Simulation summary

Q: What does r2SCAN give for MnNi3Ga (Cmmm, #65)?
A: The net moment is 0.00 μB per atom.

Task: estimate the r2SCAN result for PbSb2O6 (Pnma, #62) (no spin).
Answer: energy of formation -1.51 eV per atom

Q: What does r2SCAN+rVV10 give for the (001) surface of ZnInAlS4 (P21/m)?
A: The ionization potential is 7.09 eV.

Q: What does r2SCAN give for Gd2CF2 (P-3m1, #164)?
A: The volume is 15.4 Å³ per atom.

Q: What does r2SCAN give for LiBaBS3 (P21/c, #14)?
A: The energy of formation is -1.50 eV per atom.

Q: What does r2SCAN give for Y7Zr8RuN16 (P-1, #2)?
A: The energy of formation is -1.81 eV per atom.

Task: estimate the HSE06 result for Y16Hf15ZrO56 (R-3m, #166).
Answer: calculated band gap 4.77 eV

Task: estimate the r2SCAN+D4 result for TbGaI (P-3m1, #164).
Answer: volume 29.0 Å³ per atom

Task: estimate the r2SCAN result for Li32Ta31VO64 (P-6m2, #187).
Answer: density 9.49 g/cm³, energy above competing phases 0 meV/atom and cohesive energy 6.36 eV/atom

Task: estimate the r2SCAN+rVV10 result for Sr5Ga2Bi (I4/mcm, #140).
Answer: elongation of the equilibrium shape 1, flatness of the equilibrium shape 1.171, share of the equilibrium shape on its main form of face 31 %, mean surface energy of the equilibrium shape 0.66 J/m², formation energy of a 5 nm particle -0.450 eV per atom and sphericity of the equilibrium shape 0.97

Task: estimate the r2SCAN result for the (10-11) surface of Rb6PdSi2 (R-3m) (remark: perhaps lowered by a distortion).
Answer: surface energy 0.17 J/m²

Q: What does r2SCAN+rVV10 give for 2H-LaBr2 (P63/mmc, #194)?
A: The exfoliation energy is 12.6 meV/Å².